Calculated properties

a 6-atom Rh cluster on Ru(0001), with a quarter layer of O in hcp hollows (2×2), lowest form found, unreacted with the surface by r²SCAN+rVV10 (remark: this method missed its lab check; a larger cell may hold a lower, longer shape; rests on an intact structure that is metastable against reacting with the surface; the slab's magnetism may be an artefact) → energy per atom relative to the bulk metal 1.00 eV, Eb = (E_slab + n E_atom − E_cluster/slab)/n 4.79 eV, fragmentation energy into adsorbed clusters of 4 and 2 atoms 1.53 eV, fragmentation energy into adsorbed clusters of 3 and 3 atoms 1.13 eV
pristine (111) facet of Cu, ordered monolayer of the phosphonic acid C12H27O3P (R-PO(OH)2 → RPO3* + H2, R = dodecyl), 5.21 molecules per nm², 2 per cell by optB88-vdW on rev-vdW-DF2 geometries (remark: not checked against measurements; noisy by about 0.05 eV) → work function of the surface without the monolayer 5.09 eV
amorphous InGaZnO4, Zn atom (neighbours O at 1.92, 1.98, 1.99 and 2.03 Å; H at 1.71 Å; nearest metal Zn at 2.92 Å; 1.71 Å from the defect) at interstitial H (charge 0; as H on metal; nearest metals Zn at 1.7 Å, In at 2.2 Å, Ga at 2.7 Å, Ga at 3.1 Å and Ga at 3.2 Å) by LAK on r²SCAN geometries (remark: a learned potential made the glass; the structure isn't a minimum in HSE06; the isotropic part lacks core polarization; this form is never the stable one in HSE06) → ⁶⁷Zn Fermi contact coupling constant -68.3 MHz, principal ⁶⁷Zn HFCC (smallest in magnitude) -43.2 MHz, zinc-67 principal hyperfine parameter A of intermediate magnitude -73.5 MHz, largest-magnitude ⁶⁷Zn A-tensor principal component -88.1 MHz
regular Si-O bond near the interface of nitrided SiO2 on Si(001), 0.9 Å into the amorphous SiO2 from interface 1, total charge 0, reaction: among the atoms of Si-O + H2, a step that breaks H-H and forms Si-H and O-H by HISS (remark: one path at one site in one model; a more direct path may be much lower; not checked against measurements) → transition-state energy relative to the isolated neutral site and gas-phase H2 2.99 eV
amorphous SiO2 surface with 1.4 free OH/nm², etch step (*O)3SiF + HF(g) → (*O)2SiF2 + *OH (HF breaking the Si-O back bond), at the Si that starts bonded to F at 1.58, O at 1.63, O at 1.63 and O at 1.65 Å, whose 1.65 Å bond breaks, 1.45 nm² cell by r²SCAN+rVV10 (remark: one patch of a glass that a learned potential made; one site of one small amorphous model; the surface is metastable, as it has a lower form) → ΔE_ZPE of adsorption into the pre-reaction state 0.08 eV
bare W(110), adsorbed product of the step Hf(NMe2)4 → Hf(NMe2)3* + NMe2*, coverage 0.88 per nm² by r²SCAN on r²SCAN+rVV10 geometries (remark: the product may have lower forms) → Φ (with adsorbate) 3.10 eV
bond scission in cyclo[CH(SiI2)CHCHCHCH]* giving (Cp)* and SiI2* on the Si-terminated (210) facet of TiSi (cell edges b < c < a) by harmonic transition-state theory on RPBE//rev-vdW-DF2 (remark: a bond is so stretched that an adsorbate may be little more than its pieces; close to its periodic image, so may depend on the cell's size; the saddle is mainly another motion than the bond's breaking; further bonds break past the saddle) → common logarithm of the rate constant of the back reaction in s⁻¹ per site, at 300 °C and unit coverages 6.2
adsorbed HCN on Si-terminated Mo5Si3(110) by optB88-vdW//rev-vdW-DF2 (remark: the same calculation in rev-vdW-DF2 missed its lab check on binding energies) → harmonic Gibbs free energy of adsorption at 10 Pa and 200 °C -0.32 eV, harmonic Gibbs free energy of adsorption at 10 Pa and 300 °C -0.07 eV, harmonic Gibbs free energy of adsorption at 10 Pa and 400 °C 0.19 eV
amorphous La2O3 on amorphous HfO2, O atom (bonded to 3 Hf at 2.04 to 2.10 Å; 5.9 Å into the amorphous HfO2 from the interface) in a stack by HSE06 hybrid DFT (remark: one small model of the interface) → IAO-derived net atomic charge q(O) in the ground state -0.75 e
Ni substituting for one Rh atom at a depth of 5.2 Å in Rh(110) by rev-vdW-DF2 (remark: this method missed its lab check on pure metals) → substitution energy relative to bulk Rh and ferromagnetic bulk Ni 0.15 eV
amorphous indium-gallium oxide (3:1 In:Ga), Ga atom (with a share of the trapped electrons; neighbours O at 1.84, 1.87 and 1.89 Å; nearest metal In at 2.83 Å; 1.77 Å from the defect) at an O vacancy (charge 0; the missing O was bonded to 2 In and 2 Ga; nearest metals Ga at 1.8 Å, In at 1.9 Å, Ga at 2.2 Å, In at 2.7 Å and Ga at 3.3 Å) by HSE06 ΔSCF on r²SCAN geometries (remark: not checked against measurements; a learned potential made the glass; it may ionize in a larger cell) → Ga 2p chemical shift in binding energy, referenced to the average of all Ga sites in the defect-free film -0.95 eV
the gas-phase dissociative electron attachment e⁻ + WH2Cl2 → WH2Cl⁻ + Cl by PBE0-D3(BJ)//ωB97X-D3(BJ) (remark: not checked against measurements) → Eth (thermochemical, 0 K) 2.89 eV
germanium (Ge) (space group Fd-3m), Te_Ge at the ESF on the (111) plane, charge 0 by r²SCAN (VASP) → defect relaxation volume away from the fault, in the bulk-like region 20.6 Å^3
gas-phase reaction H2O + SiCl(OSiH3)3 → HCl + Si(OH)(OSiH3)3, second reactant: a molecular model of a chloride; surface modeled: silica by ωB97X-D3(BJ) → length of the newly formed H–Cl bond in the first product 1.28 Å, MBO of the newly formed H–Cl bond in product 1 0.99, r(Si–O) for the bond formed in the second product 1.63 Å, Mayer bond index for the Si-O bond formed in the second product 1.34, Hirshfeld net atomic charge on the silicon atom at the site of reaction in the second product 0.61 e
AlH2(dmap) adsorbed on Al-terminated θ-CuAl2(001), dmap: 1-dimethylamino-2-propoxide by rev-vdW-DF2 → C–O bond distance in the adsorbate 1.44 Å, Al–N bond distance in the adsorbate 2.11 Å, length of the longest C-N bond within the adsorbed species 1.49 Å, length of the longest Al-H bond within the adsorbed species 1.84 Å
beta-trisilicon tetranitride, substitutional Ir on the Si site (Ir_Si), net spin 1 μB at charge -4 and 0 μB at charge -5 by HSE06 hybrid DFT (remark: an unsure charge correction; such values missed their lab check) → Franck–Condon relaxation energy in charge state -4 after a vertical transition from charge state -5 0.76 eV, S (q = -4, from the q = -5 geometry) 17, effective phonon energy ħΩ in charge state -4, along the -4/-5 configuration coordinate 37 meV, Franck–Condon relaxation energy in charge state -5 after a vertical transition from charge state -4 0.79 eV, S (q = -5, from the q = -4 geometry) 17, effective phonon energy ħΩ in charge state -5, along the -4/-5 configuration coordinate 38 meV
α-aluminum oxide (space group R-3c), Al-site Bi, uncharged defects, concentration 1×10^20 cm^-3 by PBEsol (partly with r²SCAN force constants) + T-matrix and Boltzmann transport (remark: the same calculation in r2SCAN missed its lab check) → defect contribution to the mean phonon scattering rate at 2 THz 13 ns⁻¹, defect contribution to the mean phonon scattering rate at 3 THz 500 ns⁻¹, defect contribution to the mean phonon scattering rate at 4 THz 180 ns⁻¹, defect contribution to the mean phonon scattering rate at 6 THz 120 ns⁻¹, defect contribution to the mean phonon scattering rate at 8 THz 150 ns⁻¹, defect contribution to the mean phonon scattering rate at 12 THz 210 ns⁻¹
polar o-Hf0.5Zr0.5O2 with 18.8% of the cations replaced by Sn, stress-free, one quasi-random Hf13Zr13Sn6O64 cell, single domain, axis 1 the long one and 3 along the polarization as counted from fluorite by r²SCAN+rVV10 (remark: not checked against measurements) → substrate-clamped piezoelectric response d33,f along c -7.74 pm/V
pristine NiSi(010) in the Pnma setting with b as the smallest lattice parameter, surface Si atom (bonded to 4 Ni and Si, and to O of the adsorbate; 0.1 Å above the adsorbate-free surface's top heavy atom) beside intact adsorbed CF3COOH, coverage 0.89 per nm² by r²SCAN ΔSCF on r²SCAN+rVV10 geometries (remark: its lab check passed, but had no case like this; the thin slab distorts; the surface is metastable, as it has a lower form; at best metastable, as a reacted form is lower) → Si 2p3/2 core-level binding energy relative to EF (calibrated against one experimental peak) 99.95 eV, ΔEB(Si 2p3/2) relative to the substrate line 0.38 eV, Si 2p3/2 XPS shift due to initial-state effects, measured from the substrate's own peak 0.16 eV, final-state contribution to the Si 2p3/2 core-level shift relative to the substrate peak 0.22 eV
rock salt titanium mononitride (space group Fm-3m), vacancy-assisted diffusion of substitutional Nb on Ti sites, path: the lowest for long-range travel by DFT (PBEsol) (remark: not checked against measurements) → lowest eigenvalue of the saddle-point elastic dipole tensor relative to the orientation-averaged ground state (positive for lattice expansion) -4.8 eV, intermediate principal component of the activation elastic dipole, saddle point minus orientation-averaged ground state (positive if it expands the crystal) 4.7 eV, largest eigenvalue of ΔPij = Pij(saddle) − ⟨Pij(ground state)⟩ averaged over orientations (positive for lattice expansion) 30.7 eV
titanium disilicide (TiSi2) (space group Fddd), substitutional Pd on the Si site (Pd_Si), with a the shortest axis and c the longest by DFT (PBEsol) (remark: not checked against measurements) → formation energy relative to the most stable Pd site in the extreme Ti-rich limit, where a native defect has zero formation energy 0.00 eV, formation energy relative to the most stable Pd site in the extreme Si-rich limit, where a native defect has zero formation energy 4.05 eV, ΔEf relative to the most stable Pd site (midpoint chemical potentials) 1.41 eV
amorphous gallium-zinc oxide (1:5 Ga:Zn), Zn atom (bonded to 4 O at 1.93 to 2.04 Å), defect-free, quenched sample 1 by LAK on r²SCAN geometries (remark: such values missed their lab check; a learned potential made the glass) → ⁶⁷Zn quadrupole coupling constant (C_Q) 21.1 MHz
the gas-phase reaction PbF3 → PbF2 + F by ωB97M-V//PBE0-D3(BJ) → enthalpy of bond dissociation at 298 K 143.3 kJ mol⁻¹, ΔG_rxn at 298 K and 1 bar 108 kJ mol⁻¹, ΔG_rxn at 500 K and 1 bar 83 kJ mol⁻¹, ΔG_rxn at 700 K and 1 bar 58 kJ mol⁻¹
gas-phase silylation Pt(MeCp)(CH3)3 + SiH4 → Pt(MeCp)(SiH3)(CH3)2 + CH4 by PW6B95-D3(BJ) on a saddle from the learned potential OrbMol-v2 (remark: not checked against measurements; DFT didn't confirm this saddle) → singlet TS electronic energy with respect to the isolated reactants 130.1 kJ mol⁻¹
H-covered Si(001)-2×1, with its top layer of Ge, reaction H* + H* → H2(g) (recombinative desorption) with one atom from each of two neighbouring top atoms that aren't dimerised (GeH-H and GeH-H), 2.36 nm² cell by r²SCAN+rVV10 (remark: this method missed its lab check on barriers; a lower path may exist) → energy barrier 2.23 eV, reverse barrier from the adsorbed products 2.32 eV
hydroxylated (-111) surface of monoclinic ZrO2, with 4.5 bridging OH groups per nm², reaction C4H12NSi* + H2O → C4H13NOSi + H* at a full inhibitor layer of bis(dimethylamino)dimethylsilane (bound by SiMe2(NMe2)2 + H* → SiC4H12N* + C2H7N; 2.3 per nm²), 1.33 nm² cell, gas at 10 Pa by transition-state theory on HSE06-D3(BJ)//r²SCAN+rVV10 (remark: r2SCAN+rVV10 missed its lab check on layers' densities and losses; a higher saddle may lie on the way; with estimated vibrations) → log k (base 10, k in s⁻¹) for the surface reaction from the adsorbed state at 250 °C -1.5
Sc-doped wurtzite AlN with Sc on 41.7% of cation sites, (0001) film at -3% biaxial strain, one quasi-random Al28Sc20N48 cell, uniform polarization reversal through the layered hexagonal structure by r²SCAN+rVV10 → average volume per cation in the transition-state structure 20.68 Å^3, axial ratio c/a of the saddle-point configuration 1.445, calculated bandgap (at the transition state) 1.6 eV
Ga-doped wurtzite Al0.67Sc0.33N with Ga on 16.7% of cation sites, (0001) film at -3% biaxial strain, one quasi-random Al24Sc16Ga8N48 cell, lowest unconstrained path found for polarization reversal in 48 formula units by HSE06 on r²SCAN+rVV10 geometries (remark: not checked against measurements) → ΔEsw (switching barrier) 73.0 meV per formula unit
amorphous-phase HfAl2O5, one H2O molecule, at one cell's bottleneck, centred 1.73 Å from the nearest atom of the undisturbed glass, closest contact H to O 1.30 Å by r²SCAN on r²SCAN+rVV10 geometries (remark: not checked against measurements; a learned potential made the glass; for the intact gas, which may also react with the glass; counted from a lower form of the glass) → diffusion energy barrier ΔE_diff (top of the easiest pathway through the glass, with the lowest-energy site as zero) 2.09 eV
two-atom system of uncharged F and Ne in free space, lowest electronic state found, relative to the separate atoms by scalar-relativistic CCSD(T) (remark: not checked against measurements) → interaction energy ΔE_int at 0.3 Å 961.6 eV, interaction energy ΔE_int at 0.35 Å 664.8 eV, interaction energy ΔE_int at 0.4 Å 467.9 eV, interaction energy ΔE_int at 0.45 Å 333.6 eV, interaction energy ΔE_int at 0.5 Å 240.5 eV, interaction energy ΔE_int at 0.6 Å 130.0 eV
wurtzite aluminium nitride (space group P63mc), substitutional Mn on the Al site (Mn_Al), charge -1, 5 unpaired electrons, no free-carrier scattering, 1e20 defects/cm³, 300 K, relaxation-time approximation by HSE06 (partly with r²SCAN force constants) + T-matrix and Boltzmann transport (remark: the same calculation in r2SCAN missed its lab check on dopants that give free carriers; the defect's scattering is probably a little low; leaves out scattering by the defect's spin or reorientation) → ν at 50% cumulative κL 3.3 THz, MFP at the 50% point of the phonon thermal conductivity accumulation function 490 nm
LaRh3Ga2 (space group P6/mmm), r2SCAN structure by r²SCAN + spin-orbit coupling → Fermi velocity averaged over the Fermi surface 6.54 ×10⁵ m/s